When ordered Mg0.25Hg0.25Zn0.5S (space group I-42m) (temperature: 100, grain: 20) is calculated with r2SCAN, the average LTC at 100 K excluding isotope scattering, from r2SCAN Boltzmann transport calculations is 17.28 W/(m·K), the four-phonon scattering rate of heat-carrying phonons normalized to their total rate at 100 K (Boltzmann equation, r2SCAN functional) is 13.1 % and the thermal-conductivity-weighted median phonon mean free path at 100 K from r2SCAN BTE calculations is 844.3 nm.